Calculated properties

- RuO2/Ru(0001) with a disordered oxide layer carrying 3.8 OH per nm² (model native Ru oxide) vs a-SiO2 (4.1 OH nm⁻²), initial uptake of tetrakis(dimethylamido)titanium with no inhibitor, precursor partial pressure 10 Pa: transition-state theory on rev-vdW-DF2//r²SCAN+rVV10 (no better than guessing on published processes) (remark: this method missed its lab check on sticking probabilities; first steps on ideal surfaces, not a film's selectivity; one patch of a glass that a learned potential made; the slab has a lower form; this approach missed its lab check on selectivity; uptake on SiO2 may be too high; uptake on oxidised Ru may be too high) log10 of the uptake rate on oxidised Ru over that on SiO2 (150 °C) 0.0, log10 of the uptake rate on oxidised Ru over that on SiO2 (250 °C) 0.4, log10 of the uptake rate on oxidised Ru over that on SiO2 (350 °C) 1.8